Simulation summary

According to LDA, TiHfO4 (space group F-43m, #216) (ε_biax = +0.5% in the (001) plane) has an energy relative to the unstrained cell of 0.236 meV/atom and a mean in-plane stress, positive in tension of 0.289 GPa.
According to PBE, LiCoF4 (space group P2_1/c, #14) (+2% uniaxial deformation along [010], cell otherwise fixed) has a calculated smallest direct gap of 0.403 eV.
According to SevenNet-0 (machine-learned potential), Ti3Co3Ge2Si (space group P-6, #174) (ε_biax = -1% in the (0001) plane) has an energy relative to the unstrained cell of 1.390 meV/atom and a mean in-plane stress, positive in tension of -1.687 GPa.
At the PBE level, chernovite-(Y) (yttrium orthoarsenate) (ε_[100] = +1.6%, uniaxial) shows an energy relative to the unstrained cell of 1.715 meV/atom and a uniaxial stress, positive in tension of 2.731 GPa.
According to r2SCAN, zinc-blende MnN (space group F-43m) (-1% biaxial strain in the (110) plane) has an energy relative to the unstrained cell of 1.575 meV/atom and a mean in-plane stress, positive in tension of -2.457 GPa.
According to r²SCAN+D3(BJ), In3Ga2AlSb6 (space group Cm) has a volume of 31.5 Å³ per atom.
At the r2SCAN level, ZnHgSSe (space group Pmm2, #25) (ε_biax = -3% in the (001) plane) shows a longest distance from Zn to its first shell of neighbours of 2.438 Å and a strain normal to the (001) plane of 3.914 %.
According to SCAN, MnFeCoPd (space group P4mm, #99) has a net moment of 0.10 μB per atom.